compound & system & theory & remark & result \\
\hline
the gas-phase dissociative ionization e⁻ + SiH2(NSi2H6) → SiH(NSi2H6)⁺ + H + 2 e⁻ & - & r2SCAN-D4//ωB97X-D3(BJ) & not checked against measurements & thermodynamic threshold (T = 0 K) 10.46 eV \\
monoclinic zirconium(IV) oxide & Te incorporated on the O sublattice (TeO), oxygen site having 4 zirconium neighbours, mean distance 2.21 Å, excess of spin-up over spin-down worth 1 μB at charge +3 and 0 μB at charge +2, charge +2 relaxed to a metastable form & DFT-r2SCAN & it has rearranged away from the named sites; one charge is never the lowest (negative U); from an extrapolated curve; such barriers missed their lab check, and real ones can be far lower & classical e⁻ capture barrier (CCD curve crossing, q$_{initial}$ = +3) 0.35 eV \\